Computed values

According to DFT (r2SCAN), the 13 O atoms (those within 4 Å of the defect) at an O vacancy (charge +2; the missing O was bonded to 1 In and 2 Ga; nearest metals Ga at 2.0 Å, Ga at 2.1 Å, In at 2.2 Å, Ga at 3.3 Å and Ga at 3.5 Å) in a-InGaO (In:Ga = 1:2) (remark: not checked against measurements; a learned potential made the glass; without the cell's charged background, about 0.2 eV higher per unit of positive charge) has a mean initial-state O 1s core-level shift (CLS) in binding energy vs. the same atoms without the defect of 0.47 eV.
At the r2SCAN+rVV10//rev-vdW-DF2 level, CH3OH* → CH2OH* + H* on Mo(110) precovered with 2.9 (CH3)3CN/nm² (1.75 nm² cell) (remark: the same calculation in rev-vdW-DF2 missed its lab check on clean surfaces' barriers; the clean surface's cell may differ in width) shows a change in apparent activation energy relative to the clean surface, both measured from the gas phase of 0.54 eV.
According to r2SCAN+rVV10, a shorted FeCAP made of (001)-oriented Pca21 Hf0.5Zr0.5O2 and (111)-oriented, titanium-terminated TiN electrodes (8 cation planes thick, ordered alloy, rock-salt TiN strained to fit the film, abrupt single-domain model, polarization counted from cubic fluorite, with Ta in place of the metal of the electrode's first plane at its top interface) (remark: not checked against measurements; such voltages were far off in lab checks, mostly with the wrong sign) has a built-in bias Vbi (TE minus BE electron barrier, D = 0) of 0.49 V.
At the RPBE//rev-vdW-DF2 level, CO2(ads) → CO(ads) + O(ads) over CO-precovered (6.6 per nm²) Al/Co-terminated CoAl(110) (0.91 nm² cell) (remark: not checked against measurements; the layer rearranges into a higher form than its reference, and a lower one may exist) shows a ΔE_rxn (species adsorbed separately) of -1.49 eV.
At the HSE06 on r2SCAN+rVV10 geometries level, the polar Pca2₁ phase of Hf0.75Zr0.25O2 with 6.25 cat.% Ge (stress-free, one quasi-random Hf23Zr7Ge2O64 cell, lowest unconstrained path found for polarization reversal in 32 formula units) shows a calculated band gap (at the transition state) of 5.82 eV.
According to LDA on rescaled PBEsol geometries, the (901) surface of W (Im-3m) (unreconstructed, vicinal to (100)) (remark: not checked against measurements) has a vacuum work function of 4.39 eV. Experiment gives W (Im-3m) a work function of 4.6 eV.
At the ωB97M-V//ωB97X-D3(BJ) level, WBr5 + N2H4 → W(NH2NH)Br4 + HBr (gas-phase protonolysis) (remark: this method missed its lab check on activation energies; strong spin-orbit coupling is left out) shows an activation enthalpy at 298 K relative to the separated reactants on the doublet surface of -27.2 kJ mol⁻¹.
According to DFT (r2SCAN), a Zn atom (with a share of the trapped electrons; neighbours O at 1.91 and 1.99 Å; nearest metal Zn at 2.43 Å; 1.3 Å from the defect) at an O vacancy (charge 0; the missing O was bonded to 1 In and 3 Zn; nearest metals Zn at 1.3 Å, Zn at 1.5 Å, Zn at 2.1 Å, In at 2.6 Å and In at 3.4 Å) in a-InZnO (In:Zn = 1:5) (remark: not checked against measurements; a learned potential made the glass; includes a lasting rearrangement of the glass; with the core hole its sign may differ) has an initial-state Zn 1s core-level binding energy shift relative to the Zn average in the defect-free film of 1.19 eV and a Zn 1s binding energy shift without final-state effects, relative to the same atom in the absence of the defect of 1.13 eV.
At the hybrid DFT (HSE06) level, Li on Ga's site next to Ti on Ga's site in β-Ga2O3 (C2/m) (charge +1, spin 1, on the Ga site with 4 O at a mean 1.84 Å and the Ga site with 6 O at a mean 2.00 Å, about C1 symmetry, nucleus: Ti with 6 O at 1.75 to 2.21 Å, part of the defect, 4.55 Å from the atom with the most spin) (remark: transition-metal guests' couplings missed their lab check) shows an A_iso(⁴⁷Ti) of 0.01 MHz and a dipolar hyperfine constant T for ⁴⁷Ti (A∥ = a_iso + 2T) of -0.06 MHz.
At the r2SCAN+rVV10 level, monoclinic (P21/c) HfO2 with La on 12.5% of the cation sites and compensating vacancies on 3.12% of the O sites, with the dopants filling adjacent cation planes in turn, normal to the polar phase's a axis (stress-free, Hf28La4O62 cell) shows a monoclinic cell angle of 97.6 ° and a volume/cation of 35.53 Å³.
At the DFT (r2SCAN) level, platinum dialuminide (Fm-3m) (fluorite-type structure, in biaxial tension in (111), equal strains in the plane, free along its normal) (remark: past the first instability in r2SCAN) shows a d(Al–Al) of the most stretched bond at a biaxial strain of 20% of 3.494 Å and a d(Al–Al) of the most stretched bond at a biaxial strain of 22% of 3.532 Å.
At the rev-vdW-DF2 level, interstitial carbon just below the aluminum-terminated (100) surface of NiAl (1.5 C atoms/nm², most stable site 2.15 to 4.3 Å deep) shows a height of C relative to the top atomic plane of the clean surface of -2.90 Å, a minimum C–Al interatomic distance of 1.89 Å, a minimum C–Ni interatomic distance of 1.95 Å and a Bader charge on C of -1.75 e.
According to PBE0-D3(BJ)//ωB97X-D3(BJ) (ωB97X-V for some structures), the gas-phase formation of MoH2Cl3 and SiH3Cl from MoHCl4 and SiH4 via ligand exchange (remark: not checked against measurements) has an activation enthalpy at 298 K relative to the separated reactants on the doublet surface of 32.8 kJ mol⁻¹.
At the ωB97M-V/SMD//B3LYP-D4 level, aqueous-phase Si–O bond breaking in the Si(OH)3-OB(OH)2 borosilicate-glass cluster model by anionic HF2⁻ with NH4⁺ (3 further explicit waters, etchant at 1 mol/L, its parts already together, associative path) (remark: this method missed its lab check) shows a Gibbs free energy of the product complex relative to the separated reactants at 25 °C of 3.7 kJ mol⁻¹.
At the rev-vdW-DF2 level, the reaction Ru(chd)(CO)* → Ru(CO)* + chd* on Al/Ru-terminated RuAl(110) (chd: 1,3-cyclohexadiene) (remark: this method puts whole depositions too far uphill) shows a ΔE_rxn (species adsorbed separately) of 0.63 eV.
According to collision-limit rate theory on PW6B95-D3(BJ)//ωB97X-D3(BJ), the gas-phase protolysis ScCp2Cl + CH3OH → Sc(CH3O)Cp2 + HCl (remark: the same calculation in ωB97M-V missed its lab check on rates; no saddle was found, and the real rate may be far lower) has a base-10 logarithm of an upper limit to the limiting high-pressure rate constant k∞ in cm³ molecule⁻¹ s⁻¹ at 100 °C of -18.1, a base-10 logarithm of an upper limit to the limiting high-pressure rate constant k∞ in cm³ molecule⁻¹ s⁻¹ at 200 °C of -16.5, a base-10 logarithm of an upper limit to the limiting high-pressure rate constant k∞ in cm³ molecule⁻¹ s⁻¹ at 300 °C of -15.4 and a base-10 logarithm of an upper limit to the limiting high-pressure rate constant k∞ in cm³ molecule⁻¹ s⁻¹ at 400 °C of -14.6.